First-principles data

Formula  System  Functional  Remark  Energy of the solute at its most stable segregation site minus that on a substitutional site in bulk RhAl [eV]
Mo_Rh at the Σ5 (310)[001] STGB of CsCl-type RhAl  one impurity atom per 0.84 nm²  PBEsol  not checked against measurements  -0.52